First-principles data

According to r2SCAN+rVV10, Y6MgSe8 (Fm-3m) has an ε2^inter(0.5 eV) of 1.2, an ε2^inter(0.75 eV) of 0.56, an ε2^inter(1 eV) of 0.48, an ε2^inter(1.25 eV) of 1.5, an ε2^inter(1.5 eV) of 3.8 and an ε2^inter(2 eV) of 1.6.
At the r2SCAN+U level, Ba2FeReO6 (I4/mmm) shows an ε2^inter(3 eV) of 1.1 and an ε2^inter(5 eV) of 2.4.
According to DFT (r2SCAN), MgTiAu2 (Fm-3m) has an ε2^inter(3 eV) of 11 and an ε2^inter(5 eV) of 9.3.
At the DFT (r2SCAN) level, Pd₄Mg₃Sc₂ (P3̄m1, trigonal) shows an ε2^inter(3 eV) of 9.1 and an ε2^inter(5 eV) of 6.4.
According to DFT (r2SCAN), Co₃VSc₂ (R3̄m, rhombohedral) has an ε2^inter(0.5 eV) of 46, an ε2^inter(0.75 eV) of 36, an ε2^inter(1 eV) of 34, an ε2^inter(1.25 eV) of 36, an ε2^inter(1.5 eV) of 31 and an ε2^inter(2 eV) of 25.
According to DFT (r2SCAN), ZnRhZr₂ (P4/mmm, tetragonal) has an ε2^inter(3 eV) of 10 and an ε2^inter(5 eV) of 9.2.
According to DFT (r2SCAN), CuPt₂Ca₂ (Immm, orthorhombic) has an ε2^inter(0.5 eV) of 21, an ε2^inter(0.75 eV) of 26, an ε2^inter(1 eV) of 30, an ε2^inter(1.25 eV) of 14, an ε2^inter(1.5 eV) of 16 and an ε2^inter(2 eV) of 10.
At the DFT (r2SCAN) level, Zn₂Au₄CuSc (R3̄m, rhombohedral) shows an ε2^inter(0.5 eV) of 83, an ε2^inter(0.75 eV) of 71, an ε2^inter(1 eV) of 45, an ε2^inter(1.25 eV) of 33, an ε2^inter(1.5 eV) of 24 and an ε2^inter(2 eV) of 14.
At the DFT (r2SCAN) level, Pt₆Rh₅Mo (Immm, orthorhombic) shows an ε2^inter(3 eV) of 16 and an ε2^inter(5 eV) of 5.1.
At the DFT (r2SCAN) level, Hf₅Sc₃As₈ (R3̄m, rhombohedral) shows an ε2^inter(0.5 eV) of 26, an ε2^inter(0.75 eV) of 10, an ε2^inter(1 eV) of 7.1, an ε2^inter(1.25 eV) of 6.5, an ε2^inter(1.5 eV) of 6.5 and an ε2^inter(2 eV) of 8.6.
At the DFT (r2SCAN) level, Zn₂Ir₂Mo (Cmmm, orthorhombic) shows an ε2^inter(3 eV) of 21 and an ε2^inter(5 eV) of 10.
According to DFT (r2SCAN), Cu₂Rh₄B₃ (Amm2, orthorhombic) has an ε2^inter(0.5 eV) of 45, an ε2^inter(0.75 eV) of 33, an ε2^inter(1 eV) of 22, an ε2^inter(1.25 eV) of 24, an ε2^inter(1.5 eV) of 23 and an ε2^inter(2 eV) of 20.
At the DFT (r2SCAN) level, InZn₂Ag (Cm, monoclinic) shows an ε2^inter(0.5 eV) of 93, an ε2^inter(0.75 eV) of 45, an ε2^inter(1 eV) of 32, an ε2^inter(1.25 eV) of 26, an ε2^inter(1.5 eV) of 25 and an ε2^inter(2 eV) of 22.
According to DFT (r2SCAN), GaIrRhTi (F4̄3m, cubic) has an ε2^inter(0.5 eV) of 42, an ε2^inter(0.75 eV) of 32, an ε2^inter(1 eV) of 22, an ε2^inter(1.25 eV) of 13, an ε2^inter(1.5 eV) of 12 and an ε2^inter(2 eV) of 22.
According to DFT (r2SCAN), Cd₂Y (P6/mmm, hexagonal) has an ε2^inter(3 eV) of 11 and an ε2^inter(5 eV) of 8.9.
At the DFT (r2SCAN) level, GaRhNb₁₄ (Cmmm, orthorhombic) shows an ε2^inter(3 eV) of 18 and an ε2^inter(5 eV) of 16.
According to DFT (r2SCAN), Mg2Ag9Al4 (P-3m1) has an ε2^inter(0.5 eV) of 41, an ε2^inter(0.75 eV) of 19, an ε2^inter(1 eV) of 15, an ε2^inter(1.25 eV) of 14, an ε2^inter(1.5 eV) of 15 and an ε2^inter(2 eV) of 17.
According to DFT (r2SCAN), Cr₂BaP₂ (I4/mmm, tetragonal) has an ε2^inter(0.5 eV) of 26, an ε2^inter(0.75 eV) of 27, an ε2^inter(1 eV) of 10, an ε2^inter(1.25 eV) of 7.3, an ε2^inter(1.5 eV) of 6.5 and an ε2^inter(2 eV) of 7.0.
At the DFT (r2SCAN) level, AuPdFe (I4mm, tetragonal) shows an ε2^inter(3 eV) of 12 and an ε2^inter(5 eV) of 5.5.
According to r2SCAN+rVV10, Ba₄O₃ (R3̄m, rhombohedral) has an ε2^inter(3 eV) of 1.0 and an ε2^inter(5 eV) of 3.0.
According to r2SCAN+rVV10, In₃Bi₃S₈ (R3̄m, rhombohedral) has an ε2^inter(3 eV) of 5.3 and an ε2^inter(5 eV) of 10.
At the DFT (r2SCAN) level, ZnAgCa₂N (P2₁/m, monoclinic) shows an ε2^inter(3 eV) of 6.0 and an ε2^inter(5 eV) of 4.7.
At the DFT (r2SCAN) level, SnPd₂BaSb (P2₁/m, monoclinic) shows an ε2^inter(0.5 eV) of 53, an ε2^inter(0.75 eV) of 33, an ε2^inter(1 eV) of 25, an ε2^inter(1.25 eV) of 19, an ε2^inter(1.5 eV) of 16 and an ε2^inter(2 eV) of 7.9.
According to DFT (r2SCAN), ZnPt₈La₃ (R3m, rhombohedral) has an ε2^inter(0.5 eV) of 69, an ε2^inter(0.75 eV) of 37, an ε2^inter(1 eV) of 28, an ε2^inter(1.25 eV) of 32, an ε2^inter(1.5 eV) of 25 and an ε2^inter(2 eV) of 19.
At the DFT (r2SCAN) level, Sr2Ag3GaSn4 (P-4m2) shows an ε2^inter(0.5 eV) of 38, an ε2^inter(0.75 eV) of 26, an ε2^inter(1 eV) of 19, an ε2^inter(1.25 eV) of 14, an ε2^inter(1.5 eV) of 19 and an ε2^inter(2 eV) of 20.
At the DFT (r2SCAN) level, Zn₂Cu₈Ti (C2/m, monoclinic) shows an ε2^inter(0.5 eV) of 74, an ε2^inter(0.75 eV) of 52, an ε2^inter(1 eV) of 48, an ε2^inter(1.25 eV) of 45, an ε2^inter(1.5 eV) of 40 and an ε2^inter(2 eV) of 32.
At the DFT (r2SCAN) level, GaCa₂Si₂ (C2/m, monoclinic) shows an ε2^inter(0.5 eV) of 25, an ε2^inter(0.75 eV) of 27, an ε2^inter(1 eV) of 19, an ε2^inter(1.25 eV) of 12, an ε2^inter(1.5 eV) of 11 and an ε2^inter(2 eV) of 11.
According to DFT (r2SCAN), CaPd4As2 (Cmmm) has an ε2^inter(0.5 eV) of 68, an ε2^inter(0.75 eV) of 46, an ε2^inter(1 eV) of 30, an ε2^inter(1.25 eV) of 23, an ε2^inter(1.5 eV) of 17 and an ε2^inter(2 eV) of 13.
According to DFT (r2SCAN), Y₆CO₂N₂ (C2/m, monoclinic) has an ε2^inter(0.5 eV) of 23, an ε2^inter(0.75 eV) of 18, an ε2^inter(1 eV) of 12, an ε2^inter(1.25 eV) of 10, an ε2^inter(1.5 eV) of 8.2 and an ε2^inter(2 eV) of 5.5.
At the DFT (r2SCAN) level, CuPd₃Hf₈ (P4/mmm, tetragonal) shows an ε2^inter(0.5 eV) of 47, an ε2^inter(0.75 eV) of 38, an ε2^inter(1 eV) of 29, an ε2^inter(1.25 eV) of 29, an ε2^inter(1.5 eV) of 24 and an ε2^inter(2 eV) of 26.
According to DFT (r2SCAN), BeLaH₅ (Imm2, orthorhombic) has an ε2^inter(0.5 eV) of 0.21, an ε2^inter(0.75 eV) of 0.29, an ε2^inter(1 eV) of 0.35, an ε2^inter(1.25 eV) of 0.44, an ε2^inter(1.5 eV) of 1.5 and an ε2^inter(2 eV) of 1.9.
At the DFT (r2SCAN) level, ScHfSn4 (Amm2) shows an ε2^inter(0.5 eV) of 63, an ε2^inter(0.75 eV) of 49, an ε2^inter(1 eV) of 46, an ε2^inter(1.25 eV) of 39, an ε2^inter(1.5 eV) of 31 and an ε2^inter(2 eV) of 27.